{"compound": "a-Si3N4 with 4.3 NH2/nm² and 4.3 NH/nm²", "system": "reaction [C5H7O2]* + Ru(EtCp)(NC4H4) → EtCp* + [C5H7O2]Ru(NC4H4) (Ru(EtCp)(NC4H4) = (ethylcyclopentadienyl)(pyrrolyl)ruthenium) at a full inhibitor layer of acetylacetone (enol) (bound by Hacac + NH2* → C5H7O2* + NH3; 3.4 per nm²), less one molecule per cell,, 1.16 nm² cell, gas at 10 Pa", "method": "transition-state theory on r2SCAN+rVV10", "remark": "not checked against measurements; from a constrained structure, not a true saddle; its edge-sharing tetrahedra may be unusually reactive; one patch of a glass that a learned potential made; the final products' energy is unknown; the slab has a lower form; with estimated vibrations", "log₁₀ of the net reaction rate per surface site (s⁻¹) at 150 °C, side reactions ignored": -68.0, "log₁₀ of the net reaction rate per surface site (s⁻¹) at 250 °C, side reactions ignored": -55.3, "log₁₀ of the net reaction rate per surface site (s⁻¹) at 350 °C, side reactions ignored": -46.7}
{"compound": "a-SiO2 (4.1 OH/nm²)", "system": "reaction O-H* + Hf(NMe2)4 → O-Hf(NMe2)3* + HNMe2 (Hf(NMe2)4 = tetrakis(dimethylamido)hafnium) at a full inhibitor layer of CF3COOH (bound by CF3COOH + OH* → C2O2F3* + H2O; 3.4 per nm²), 1.45 nm² cell, gas at 10 Pa", "method": "transition-state theory on optB88-vdW//r2SCAN+rVV10", "remark": "not checked against measurements; from a constrained structure, not a true saddle; one patch of a glass that a learned potential made; the slab has a lower form; with estimated vibrations", "log₁₀ of the net reaction rate per surface site (s⁻¹) at 150 °C, side reactions ignored": -3.7, "log₁₀ of the net reaction rate per surface site (s⁻¹) at 250 °C, side reactions ignored": -4.0, "log₁₀ of the net reaction rate per surface site (s⁻¹) at 350 °C, side reactions ignored": -4.2}
{"compound": "pristine Ru(0001)", "system": "reaction Ru(chd)(CO)3 → Ru(chd)(CO)2* + CO* (Ru(chd)(CO)3 = tricarbonyl(1,3-cyclohexadiene)ruthenium) at a full inhibitor layer of butanethiol (bound by BuSH → C4H9S* + ½ H2; 5.7 per nm²), less one molecule per cell,, 1.57 nm² cell, gas at 10 Pa", "method": "transition-state theory on r2SCAN+rVV10", "remark": "not checked against measurements; from a constrained structure, not a true saddle; other bonds change too; the inhibitors move aside, over an unknown barrier; the top may be a constrained point on the way into the layer; with estimated vibrations", "log₁₀ of the net reaction rate per surface site (s⁻¹) at 150 °C, side reactions ignored": -13.5, "log₁₀ of the net reaction rate per surface site (s⁻¹) at 250 °C, side reactions ignored": -11.6, "log₁₀ of the net reaction rate per surface site (s⁻¹) at 350 °C, side reactions ignored": -10.3}
{"compound": "pristine W(110)", "system": "reaction Mo(PhEt)2 → C16H19Mo* + H* (by C-H scission; Mo(PhEt)2 = bis(ethylbenzene)molybdenum) at a full inhibitor layer of acetic acid (bound by AcOH → C2H3O2* + ½ H2; 7.4 per nm²), 1.48 nm² cell, gas at 10 Pa", "method": "transition-state theory on optB88-vdW//r2SCAN+rVV10", "remark": "not checked against measurements; a structure isn't fully relaxed; from a constrained structure, not a true saddle; the final products' energy is unknown; the inhibitors move aside, over an unknown barrier; with estimated vibrations", "log₁₀ of the net reaction rate per surface site (s⁻¹) at 150 °C, side reactions ignored": -51.6, "log₁₀ of the net reaction rate per surface site (s⁻¹) at 250 °C, side reactions ignored": -42.3, "log₁₀ of the net reaction rate per surface site (s⁻¹) at 350 °C, side reactions ignored": -36.0}